Relaxed structures from a DFT study of the etch step (*C)2(*CF)CF + H(g) → (*C)2CHF + *CF• (H• breaking the C-C dimer bond) on diamond(100)-(2×1), with one F on each dimer atom

They can include metastable forms and reference structures, such as a clean host or a free molecule. Learned potentials proposed many of the starting structures, and made any amorphous part.

A slab (C128F16H17, net moment 1 μB), relaxed in r2SCAN+rVV10 with the first 64 atoms held:
161
Lattice="10.0616 0 0 0 10.0616 0 0 0 22.5" pbc="T T F"
H 0 0.053 6
H 2.515 0.054 6
H 5.031 0.055 6
H 7.546 0.054 6
H 0 2.539 6.028
H 2.516 2.54 6.028
H 5.031 2.541 6.029
H 7.546 2.54 6.028
H 0 5.085 6
H 2.516 5.085 6
H 5.031 5.085 6.001
H 7.546 5.085 6
H 0 7.57 6.028
H 2.517 7.57 6.029
H 5.031 7.57 6.028
H 7.544 7.57 6.029
C 0 0.473 7.012
C 2.515 0.473 7.012
C 5.031 0.474 7.012
C 7.546 0.473 7.012
C 0 2.096 7.029
C 2.515 2.097 7.029
C 5.031 2.097 7.03
C 7.546 2.097 7.029
C 0 5.504 7.012
C 2.515 5.504 7.012
C 5.031 5.504 7.012
C 7.546 5.504 7.012
C 0 7.127 7.03
C 2.516 7.127 7.03
C 5.031 7.127 7.029
C 7.546 7.127 7.03
C 1.258 0.11 7.818
C 3.773 0.11 7.818
C 6.288 0.11 7.818
C 8.804 0.11 7.818
C 1.258 2.446 7.843
C 3.773 2.446 7.844
C 6.289 2.446 7.844
C 8.804 2.446 7.843
C 1.258 5.141 7.818
C 3.773 5.141 7.819
C 6.288 5.141 7.819
C 8.804 5.141 7.818
C 1.258 7.477 7.843
C 3.774 7.477 7.843
C 6.288 7.477 7.843
C 8.804 7.477 7.843
C 1.258 3.808 8.638
C 3.773 3.808 8.638
C 6.289 3.808 8.638
C 8.804 3.808 8.638
C 1.258 8.839 8.638
C 3.773 8.839 8.638
C 6.288 8.839 8.638
C 8.804 8.839 8.638
C 1.258 1.258 8.823
C 3.773 1.258 8.823
C 6.288 1.258 8.823
C 8.804 1.258 8.823
C 1.258 6.289 8.823
C 3.773 6.289 8.824
C 6.288 6.289 8.824
C 8.804 6.289 8.823
C 0 3.809 9.563
C 2.515 3.808 9.563
C 5.031 3.808 9.563
C 7.546 3.809 9.563
C 0 8.839 9.563
C 2.516 8.839 9.563
C 5.031 8.839 9.563
C 7.546 8.839 9.563
C 0 1.261 9.675
C 2.516 1.261 9.675
C 5.031 1.261 9.675
C 7.546 1.261 9.675
C 0 6.292 9.675
C 2.515 6.292 9.675
C 5.031 6.291 9.675
C 7.546 6.292 9.675
C 0 2.556 10.459
C 2.515 2.556 10.459
C 5.031 2.556 10.459
C 7.546 2.556 10.459
C 0 7.587 10.459
C 2.516 7.586 10.459
C 5.031 7.586 10.459
C 7.546 7.586 10.459
C 0 0.008 10.566
C 2.515 0.008 10.565
C 5.031 0.007 10.566
C 7.546 0.007 10.566
C 0 5.038 10.566
C 2.515 5.038 10.566
C 5.031 5.038 10.566
C 7.546 5.038 10.566
C 1.258 2.558 11.313
C 3.773 2.558 11.313
C 6.289 2.558 11.313
C 8.804 2.558 11.313
C 1.258 7.589 11.313
C 3.773 7.589 11.313
C 6.288 7.589 11.313
C 8.804 7.589 11.313
C 1.258 0.008 11.49
C 3.773 0.008 11.49
C 6.289 0.008 11.49
C 8.804 0.008 11.49
C 1.258 5.039 11.49
C 3.773 5.039 11.49
C 6.288 5.039 11.49
C 8.804 5.039 11.49
C 1.258 1.358 12.287
C 3.773 1.358 12.287
C 6.289 1.358 12.287
C 8.804 1.358 12.287
C 1.258 3.718 12.314
C 3.773 3.718 12.314
C 6.289 3.718 12.314
C 8.804 3.719 12.314
C 1.258 6.389 12.287
C 3.773 6.389 12.287
C 6.288 6.389 12.287
C 8.804 6.389 12.287
C 1.258 8.749 12.314
C 3.773 8.749 12.314
C 6.289 8.749 12.314
C 8.804 8.749 12.314
C 0 1.721 13.096
C 2.515 1.72 13.096
C 5.031 1.72 13.096
C 7.546 1.721 13.096
C 0 3.342 13.116
C 2.516 3.342 13.116
C 5.031 3.342 13.116
C 7.546 3.342 13.116
C 0 6.751 13.096
C 2.515 6.751 13.096
C 5.031 6.751 13.096
C 7.546 6.751 13.096
C 0 8.373 13.116
C 2.516 8.373 13.116
C 5.031 8.373 13.116
C 7.546 8.373 13.116
F 0 1.249 14.358
F 2.515 1.248 14.358
F 5.031 1.248 14.358
F 7.546 1.249 14.358
F -0.001 3.778 14.391
F 2.515 3.779 14.39
F 5.031 3.778 14.391
F 7.546 3.778 14.391
F 0.001 6.279 14.358
F 2.516 6.279 14.358
F 5.032 6.279 14.358
F 7.547 6.279 14.358
F 0 8.809 14.39
F 2.515 8.809 14.391
F 5.03 8.809 14.391
F 7.545 8.809 14.391
H 8.82 0.043 16.773

A slab (C128F16H17, net moment 1 μB), relaxed in r2SCAN+rVV10 with the first 64 atoms held:
161
Lattice="10.0616 0 0 0 10.0616 0 0 0 22.5" pbc="T T F"
H 0 0.053 6.001
H 2.515 0.054 6
H 5.031 0.055 6
H 7.546 0.054 6
H 0 2.539 6.028
H 2.516 2.54 6.028
H 5.031 2.541 6.029
H 7.546 2.54 6.028
H 0 5.085 6
H 2.516 5.085 6
H 5.031 5.085 6.001
H 7.546 5.085 6
H 0 7.57 6.028
H 2.517 7.57 6.029
H 5.031 7.57 6.028
H 7.544 7.57 6.029
C 0 0.473 7.012
C 2.515 0.473 7.012
C 5.031 0.474 7.012
C 7.546 0.473 7.012
C 0 2.096 7.029
C 2.516 2.097 7.029
C 5.031 2.097 7.03
C 7.546 2.097 7.029
C 0 5.504 7.012
C 2.516 5.504 7.012
C 5.031 5.504 7.012
C 7.546 5.504 7.012
C 0 7.127 7.03
C 2.516 7.127 7.03
C 5.031 7.127 7.029
C 7.546 7.127 7.03
C 1.258 0.11 7.818
C 3.773 0.11 7.818
C 6.288 0.11 7.818
C 8.804 0.11 7.818
C 1.258 2.446 7.843
C 3.773 2.446 7.844
C 6.289 2.446 7.844
C 8.804 2.446 7.843
C 1.258 5.141 7.818
C 3.773 5.141 7.819
C 6.288 5.141 7.819
C 8.804 5.141 7.818
C 1.258 7.477 7.843
C 3.774 7.477 7.843
C 6.288 7.477 7.843
C 8.804 7.477 7.843
C 1.258 3.808 8.638
C 3.773 3.808 8.638
C 6.289 3.808 8.638
C 8.804 3.808 8.638
C 1.258 8.839 8.638
C 3.774 8.839 8.638
C 6.288 8.839 8.638
C 8.804 8.839 8.638
C 1.258 1.258 8.823
C 3.773 1.258 8.823
C 6.288 1.258 8.823
C 8.804 1.258 8.823
C 1.258 6.289 8.823
C 3.774 6.289 8.824
C 6.288 6.289 8.824
C 8.804 6.289 8.823
C 0.005 3.806 9.555
C 2.515 3.809 9.563
C 5.026 3.806 9.556
C 7.546 3.806 9.557
C 2.516 8.839 9.566
C 5.037 8.838 9.572
C 7.546 8.838 9.571
C 10.056 8.838 9.572
C 0.003 1.261 9.673
C 2.515 1.26 9.676
C 5.028 1.261 9.673
C 7.546 1.26 9.674
C 0 6.294 9.675
C 2.516 6.293 9.676
C 5.031 6.294 9.676
C 7.546 6.292 9.674
C 0.003 2.553 10.454
C 2.515 2.556 10.458
C 5.028 2.553 10.454
C 7.546 2.553 10.455
C 0.011 5.033 10.544
C 5.02 5.033 10.544
C 7.546 5.034 10.546
C 2.516 7.588 10.464
C 5.042 7.583 10.479
C 7.546 7.58 10.475
C 10.05 7.583 10.479
C 0 0.015 10.569
C 2.516 0.007 10.57
C 5.031 0.015 10.569
C 7.546 0.013 10.569
C 2.516 5.04 10.565
C 1.258 2.558 11.312
C 3.773 2.558 11.312
C 6.285 2.558 11.308
C 8.807 2.558 11.308
C 1.254 7.589 11.323
C 3.777 7.589 11.323
C 6.259 5.024 11.443
C 8.834 5.024 11.443
C 6.32 7.582 11.354
C 8.772 7.581 11.354
C 1.257 0.01 11.496
C 3.774 0.01 11.496
C 6.284 0.022 11.492
C 8.809 0.022 11.492
C 1.26 5.039 11.485
C 3.771 5.039 11.485
C 1.258 1.362 12.289
C 3.773 1.362 12.289
C 6.292 1.379 12.312
C 8.801 1.379 12.312
C 1.259 3.721 12.309
C 3.772 3.721 12.309
C 6.276 3.733 12.273
C 8.816 3.733 12.273
C 6.287 6.33 12.301
C 8.805 6.33 12.301
C 1.257 6.386 12.291
C 3.774 6.386 12.291
C 1.255 8.75 12.327
C 3.776 8.75 12.327
C 6.295 8.773 12.322
C 8.797 8.772 12.322
C 7.546 3.421 13.049
C 0.002 1.731 13.099
C 2.515 1.724 13.096
C 5.029 1.731 13.099
C 7.546 1.831 13.135
C 2.515 3.345 13.113
C -0.001 3.351 13.107
C 5.032 3.352 13.107
C 7.546 6.197 13.083
C 2.516 6.748 13.101
C 5.035 6.737 13.106
C 10.058 6.737 13.106
C 2.515 8.372 13.125
C 5.043 8.371 13.123
C 10.05 8.371 13.123
C 7.546 8.713 13.189
H 7.546 7.866 13.831
F 7.547 9.702 14.113
F 7.546 3.929 14.3
F 0.002 1.252 14.36
F 2.515 1.252 14.359
F 5.029 1.252 14.36
F 2.515 3.782 14.388
F 5.043 3.796 14.379
F 10.05 3.796 14.379
F 7.547 6.25 14.419
F 0.01 6.281 14.374
F 2.515 6.276 14.363
F 5.022 6.282 14.374
F 2.515 8.805 14.402
F 5.07 8.786 14.408
F 10.022 8.786 14.408
F 7.546 1.677 14.477

A slab (C128F16H17, net moment 1 μB), relaxed in r2SCAN+rVV10 with the first 64 atoms held:
161
Lattice="10.0616 0 0 0 10.0616 0 0 0 22.5" pbc="T T F"
H 0 0.053 6
H 2.515 0.054 6
H 5.031 0.055 6
H 7.546 0.054 6
H 0 2.539 6.028
H 2.516 2.54 6.028
H 5.031 2.541 6.029
H 7.546 2.54 6.028
H 0 5.085 6
H 2.516 5.085 6
H 5.031 5.085 6.001
H 7.546 5.085 6
H 0 7.57 6.028
H 2.517 7.57 6.029
H 5.031 7.57 6.028
H 7.544 7.57 6.029
C 0 0.473 7.012
C 2.515 0.473 7.012
C 5.031 0.474 7.012
C 7.546 0.473 7.012
C 0 2.096 7.029
C 2.515 2.097 7.029
C 5.031 2.097 7.03
C 7.546 2.097 7.029
C 0 5.504 7.012
C 2.515 5.504 7.012
C 5.031 5.504 7.012
C 7.546 5.504 7.012
C 0 7.127 7.03
C 2.516 7.127 7.03
C 5.031 7.127 7.029
C 7.546 7.127 7.03
C 1.258 0.11 7.818
C 3.773 0.11 7.818
C 6.288 0.11 7.818
C 8.804 0.11 7.818
C 1.258 2.446 7.843
C 3.773 2.446 7.844
C 6.289 2.446 7.844
C 8.804 2.446 7.843
C 1.258 5.141 7.818
C 3.773 5.141 7.819
C 6.288 5.141 7.819
C 8.804 5.141 7.818
C 1.258 7.477 7.843
C 3.774 7.477 7.843
C 6.288 7.477 7.843
C 8.804 7.477 7.843
C 1.258 3.808 8.638
C 3.773 3.808 8.638
C 6.289 3.808 8.638
C 8.804 3.808 8.638
C 1.258 8.839 8.638
C 3.773 8.839 8.638
C 6.288 8.839 8.638
C 8.804 8.839 8.638
C 1.258 1.258 8.823
C 3.773 1.258 8.823
C 6.288 1.258 8.823
C 8.804 1.258 8.823
C 1.258 6.289 8.823
C 3.773 6.289 8.824
C 6.288 6.289 8.824
C 8.804 6.289 8.823
C 0 3.809 9.563
C 2.515 3.809 9.563
C 5.031 3.808 9.564
C 7.546 3.809 9.563
C 0 8.839 9.563
C 2.516 8.839 9.563
C 5.031 8.839 9.563
C 7.546 8.839 9.563
C 0 1.261 9.675
C 2.516 1.261 9.675
C 5.031 1.261 9.675
C 7.546 1.261 9.675
C 0 6.292 9.675
C 2.515 6.292 9.675
C 5.031 6.291 9.675
C 7.546 6.292 9.675
C 0 2.556 10.459
C 2.515 2.556 10.459
C 5.031 2.556 10.459
C 7.546 2.556 10.459
C 0 7.587 10.459
C 2.516 7.586 10.459
C 5.031 7.586 10.459
C 7.546 7.586 10.459
C 0 0.008 10.566
C 2.516 0.008 10.566
C 5.031 0.007 10.566
C 7.546 0.007 10.566
C 0 5.038 10.566
C 2.515 5.038 10.566
C 5.031 5.038 10.566
C 7.546 5.038 10.566
C 1.258 2.558 11.313
C 3.773 2.558 11.314
C 6.289 2.558 11.313
C 8.804 2.558 11.313
C 1.258 7.589 11.313
C 3.773 7.589 11.313
C 6.288 7.589 11.313
C 8.804 7.589 11.313
C 1.258 0.008 11.49
C 3.773 0.008 11.49
C 6.289 0.008 11.49
C 8.804 0.008 11.49
C 1.258 5.039 11.49
C 3.773 5.039 11.49
C 6.289 5.039 11.49
C 8.804 5.039 11.49
C 1.258 1.358 12.287
C 3.773 1.358 12.287
C 6.289 1.358 12.287
C 8.804 1.358 12.287
C 1.258 3.718 12.314
C 3.773 3.718 12.314
C 6.289 3.718 12.314
C 8.804 3.718 12.314
C 1.258 6.389 12.287
C 3.773 6.389 12.287
C 6.288 6.389 12.287
C 8.804 6.389 12.287
C 1.258 8.749 12.314
C 3.773 8.749 12.314
C 6.289 8.749 12.314
C 8.804 8.749 12.314
C 0 1.72 13.096
C 2.515 1.72 13.096
C 5.031 1.72 13.096
C 7.546 1.72 13.096
C 0 3.342 13.116
C 2.515 3.342 13.116
C 5.031 3.342 13.116
C 7.546 3.342 13.116
C 0 6.751 13.096
C 2.516 6.751 13.096
C 5.031 6.751 13.096
C 7.546 6.751 13.096
C 0 8.373 13.116
C 2.516 8.373 13.116
C 5.031 8.373 13.116
C 7.546 8.373 13.116
F 0 1.249 14.359
F 2.515 1.248 14.358
F 5.031 1.248 14.358
F 7.547 1.248 14.358
F 0 3.778 14.391
F 2.515 3.778 14.39
F 5.031 3.778 14.391
F 7.546 3.778 14.391
F 0.001 6.279 14.358
F 2.516 6.279 14.358
F 5.031 6.279 14.358
F 7.546 6.279 14.358
F 0 8.811 14.39
F 2.515 8.809 14.391
F 5.031 8.809 14.391
F 7.545 8.81 14.39
H 8.776 7.646 16.756

A slab (C128F16H17, net moment 1 μB), relaxed in r2SCAN+rVV10 with the first 64 atoms held:
161
Lattice="10.0616 0 0 0 10.0616 0 0 0 22.5" pbc="T T F"
H 0 0.053 6
H 2.515 0.054 6
H 5.031 0.055 6
H 7.546 0.054 6
H 0 2.539 6.028
H 2.516 2.54 6.028
H 5.031 2.541 6.029
H 7.546 2.54 6.028
H 0 5.085 6
H 2.516 5.085 6
H 5.031 5.085 6.001
H 7.546 5.085 6
H 0 7.57 6.028
H 2.517 7.57 6.029
H 5.031 7.57 6.028
H 7.544 7.57 6.029
C 0 0.473 7.012
C 2.515 0.473 7.012
C 5.031 0.474 7.012
C 7.546 0.473 7.012
C 0 2.096 7.029
C 2.515 2.097 7.029
C 5.031 2.097 7.03
C 7.546 2.097 7.029
C 0 5.504 7.012
C 2.515 5.504 7.012
C 5.031 5.504 7.012
C 7.546 5.504 7.012
C 0 7.127 7.03
C 2.516 7.127 7.03
C 5.031 7.127 7.029
C 7.546 7.127 7.03
C 1.258 0.11 7.818
C 3.773 0.11 7.818
C 6.288 0.11 7.818
C 8.804 0.11 7.818
C 1.258 2.446 7.843
C 3.773 2.446 7.844
C 6.289 2.446 7.844
C 8.804 2.446 7.843
C 1.258 5.141 7.818
C 3.773 5.141 7.819
C 6.288 5.141 7.819
C 8.804 5.141 7.818
C 1.258 7.477 7.843
C 3.774 7.477 7.843
C 6.288 7.477 7.843
C 8.804 7.477 7.843
C 1.258 3.808 8.638
C 3.773 3.808 8.638
C 6.289 3.808 8.638
C 8.804 3.808 8.638
C 1.258 8.839 8.638
C 3.773 8.839 8.638
C 6.288 8.839 8.638
C 8.804 8.839 8.638
C 1.258 1.258 8.823
C 3.773 1.258 8.823
C 6.288 1.258 8.823
C 8.804 1.258 8.823
C 1.258 6.289 8.823
C 3.773 6.289 8.824
C 6.288 6.289 8.824
C 8.804 6.289 8.823
C 0.005 3.807 9.557
C 2.515 3.809 9.563
C 5.026 3.807 9.557
C 7.546 3.808 9.559
C 2.516 8.839 9.565
C 5.034 8.837 9.568
C 7.546 8.837 9.568
C 10.058 8.837 9.568
C 0.003 1.262 9.67
C 2.515 1.26 9.675
C 5.028 1.262 9.671
C 7.546 1.261 9.671
C 2.515 6.293 9.677
C 5.033 6.293 9.679
C 7.546 6.292 9.678
C 10.059 6.294 9.679
C 0.003 2.555 10.453
C 2.515 2.556 10.457
C 5.028 2.555 10.453
C 7.546 2.556 10.454
C 2.516 7.586 10.464
C 5.043 7.585 10.48
C 7.546 7.583 10.478
C 10.05 7.585 10.479
C 0.004 0.011 10.558
C 2.515 0.007 10.567
C 5.026 0.011 10.558
C 7.546 0.01 10.558
C 0.007 5.032 10.554
C 2.515 5.04 10.567
C 5.024 5.031 10.554
C 7.546 5.034 10.557
C 1.259 2.558 11.311
C 3.772 2.558 11.311
C 6.285 2.559 11.305
C 8.807 2.559 11.305
C 1.254 7.589 11.323
C 3.777 7.589 11.323
C 6.32 7.587 11.359
C 8.772 7.587 11.359
C 1.258 0.008 11.49
C 3.773 0.008 11.49
C 6.273 0.016 11.47
C 8.819 0.016 11.47
C 1.259 5.04 11.489
C 3.772 5.04 11.49
C 6.267 5.023 11.464
C 8.826 5.023 11.464
C 1.258 1.359 12.285
C 3.772 1.359 12.285
C 6.283 1.363 12.278
C 8.809 1.363 12.278
C 1.259 3.719 12.31
C 3.772 3.719 12.31
C 6.282 3.72 12.3
C 8.811 3.72 12.3
C 6.289 6.35 12.305
C 8.804 6.35 12.305
C 1.255 6.389 12.296
C 3.776 6.389 12.296
C 1.256 8.751 12.321
C 3.775 8.751 12.321
C 6.294 8.778 12.327
C 8.799 8.778 12.327
C 0.002 1.726 13.092
C 2.515 1.722 13.094
C 5.029 1.726 13.092
C 7.546 1.751 13.076
C 0.002 3.346 13.109
C 2.515 3.342 13.113
C 5.029 3.346 13.109
C 7.546 3.343 13.098
C 7.546 6.326 13.082
C 2.515 6.751 13.102
C 5.036 6.751 13.114
C 10.056 6.751 13.114
C 2.515 8.374 13.122
C 5.039 8.383 13.125
C 10.054 8.383 13.125
C 7.546 8.921 13.204
H 7.546 9.91 13.592
F 7.546 5.924 14.335
F 2.515 1.249 14.356
F 5.036 1.254 14.356
F 10.057 1.254 14.356
F 7.546 1.363 14.387
F 7.546 3.686 14.397
F 2.515 3.778 14.388
F 5.034 3.793 14.38
F 10.058 3.793 14.38
F 0.001 6.303 14.383
F 2.515 6.279 14.365
F 5.03 6.303 14.383
F 7.546 8.21 14.382
F 2.515 8.807 14.398
F 5.041 8.831 14.397
F 10.051 8.831 14.397
